First-principles data

Formula, Case, Method, Remark, Result
reaction SiH3CH3* → CH3* + SiH3* on Si-terminated PtSi(011) (axes b < a < c) precovered with 15.8 Si per nm², lateral cell area: 1.58 nm², optB88-vdW//rev-vdW-DF2, the same calculation in rev-vdW-DF2 missed its lab check on clean surfaces' barriers; the surface itself rearranges; the layer rearranges into a lower form than its reference; the search may have missed a lower arrangement of the layer, "E_a of the reverse step, with the products adsorbed apart as the reference 3.35 eV"
sapphire (alumina), "zirconium–carbon complex (Zr_Al–C_Al), charge +2, atom: C with 3 O at 1.30 Å, part of the defect", r2SCAN, -, C Bader charge q (ground state) 2.30 e